First-principles data

r²SCAN on HSE06 geometries gives a P dopant on a N site (P_N) in wurtzite AlN (#186) (charge +3, spin 1/2, about C1 symmetry, nucleus: Al with 3 N at 1.83 to 1.85 Å and 1 P at 2.51 Å, 2.51 Å from the atom with the most spin) (remark: a lower, rearranged state exists) a quadrupole coupling eQVzz/h of ²⁷Al of 20.3 MHz and a net spin on the atom (in its Voronoi cell) of 0.057 electrons.
hybrid DFT (HSE06) predicts that a Cl dopant on an O site complexed with a vacant Al site (Cl_O–Va_Al) in corundum (Al2O3) (charge -1, spin 1/2, about C1 symmetry, nucleus: Al with 6 O at 1.85 to 1.97 Å, 3.01 Å from the atom with the most spin) has a quadrupole coupling eQVzz/h of ²⁷Al of 1.61 MHz, a field-gradient asymmetry η of 0.27, a net spin on the atom (in its Voronoi cell) of -0.001 electrons and a net p spin on the atom (in its PAW sphere) of -0.001 electrons.